When Zr6Ge2N (P-31m) (-2% biaxial strain in the (11-20) plane) is calculated with r2SCAN+SOC, the DOS within ~0.2 eV of EF is 0.646 states/eV per atom. We ran DFT (PBEsol) on tantalum diarsenide (#12) ([010] axis strained uniaxially by +1.5%) and found that its atomic volume is 17.9 A^3/atom. We ran rev-vdW-DF2 on HfZr3S8 (C2/m) (+5.4% shear strain between [010] and [100]) and found that its calculated bandgap energy is 0.69 eV. When AcLi2NaSb2 (#164) is calculated with WC, the me* is 0.33 m₀. When MnMgF6 (#149) is calculated with AM05, the heat of formation is -2.89 eV atom⁻¹. We ran PBEsol+U on Co3DyB2 (#191) (remark: doubtful) and found that its DOS within ~0.2 eV of EF is 0.515 states/eV per atom. We ran DFT-LDA on CrNaCs2I6 (#164) and found that its atomic volume is 37.7 A^3/atom. When In5TiZr4 (#123) is calculated with SevenNet-0 (machine-learned potential) (remark: without LO-TO splitting), the highest phonon wavenumber at q = 0 (without LO–TO splitting) is 186 cm^-1. We ran AM05 on Fe4CuV5 (#123) and found that its DOS within ~0.2 eV of EF is 1.195 states/eV per atom, its spin polarization near the Fermi level is 2.92 % and its highest spin magnetic moment among all atomic sites is 0.499 Bohr magnetons. We ran SevenNet-0 (machine-learned potential) on Ir2Cr (#63) and found that its atomic volume is 13.7 A^3/atom. When Hg3SbI3 (#6) is calculated with DFT (PBEsol), the lowest zone-center optical phonon frequency (negative if imaginary) is 10.52 cm^-1. When Ni3Co4Pt (#25) is calculated with SevenNet-0 (machine-learned potential), the lowest zone-center optical phonon frequency (negative if imaginary) is 50.58 cm^-1. We ran r2SCAN+D3(BJ) on C7H5NS5 (#2) ([100] axis strained uniaxially by -0.5%) and found that its me* is 1.65 m₀. When HgCd5S3Se3 (#156) is calculated with SevenNet-l3i5 (machine-learned potential), the C44 is 12.51 GPa, the VRH Poisson's ratio is 0.367, the longitudinal sound velocity vl (polycrystalline) is 3.564 km/s, the transverse acoustic velocity vT in polycrystalline form is 1.635 km/s and the Debye temperature (elastic) is 180.2 K. When Ta6ZrHfGe4 (#38) is calculated with PET-OMat-S (machine-learned potential), the bulk modulus is 167 GPa. When cesium auride (#221) is calculated with WC, the harmonic average of the effective mass of holes over crystal directions is 0.138 m₀. We ran r2SCAN meta-GGA on ScSiIO6 (#149) and found that its harmonic average of the effective mass of holes over crystal directions is 0.792 m₀ and its median of the optical transition energies is 5.203 eV. We ran MACE-MPA-0 (machine-learned potential) on Sn3TiO8 (#71) (under biaxial strain of -1% in the (001) plane) and found that its atomic volume is 11.9 A^3/atom. When Cd3Pb2SeTe4 (#8) is calculated with DFT (PBEsol), the atomic volume is 35.4 A^3/atom. We ran HSE06 hybrid DFT on CaMo2O4 (I41/amd) (remark: doubtful: it includes the strain energy of another functional's geometry) and found that its heat of formation is -2.10 eV atom⁻¹. When Mo2NbSiC4 (#156) (P3m1-ordered, unlike-pair fraction 40%) is calculated with PET-OMat-S (machine-learned potential), the atomic volume is 12.6 A^3/atom. When Sn2PbSe3 (#71) (under biaxial strain of +2.25% in the (001) plane) is calculated with r2SCAN meta-GGA, the first-shell Se bond distance (max.) is 3.105 Å and the strain component in the direction normal to (001) is -1.577 %. When NiPdSrSi5 (#44) (keeping the SrPdNiGa5 lattice) is calculated with MGGAC, the DOS within ~0.2 eV of EF is 0.328 states/eV per atom. We ran vdW-DF3-opt1 on COSe (#160) and found that its Hill shear modulus is 4.96 GPa, its Young's modulus (Voigt–Reuss–Hill average) is 12.44 GPa, its C11 is 12.82 GPa, its C12 is 5.28 GPa and its C13 is 1.56 GPa. We ran PET-MAD-S 1.6 (machine-learned potential) on Ga5N4Sb (#160) and found that its bulk modulus is 98 GPa. When Ag7W (#139) is calculated with r2SCAN meta-GGA (remark: doubtful: it includes the strain energy of another functional's geometry), the heat of formation is 0.49 eV atom⁻¹. We ran DFT (PBEsol) on Ir5Si3 (#65) and found that its heat of formation is -0.46 eV atom⁻¹. We ran DFT (PBEsol) on Ni3PtPd2 (#166) and found that its DOS within ~0.4 eV of EF is 1.577 states/eV per atom, its spin polarization near the Fermi level is -54.48 % and its highest spin magnetic moment among all atomic sites is 0.785 Bohr magnetons. We ran HSE06 hybrid DFT on TaNb2SiGe5 (#5) (+2.4% biaxial strain in (001), no Poisson relaxation) and found that its calculated bandgap energy is 0.00 eV. When Ta3ZrC3Si (#160) is calculated with HSE06 hybrid DFT (remark: doubtful: it includes the strain energy of another functional's geometry), the heat of formation is -0.68 eV atom⁻¹. When GaTi3C (#221) is calculated with PET-OMat-S (machine-learned potential), the bulk modulus is 149 GPa. When Ga5P4Sb (R3m) is calculated with PET-OMat-S (machine-learned potential), the atomic volume is 22.5 A^3/atom.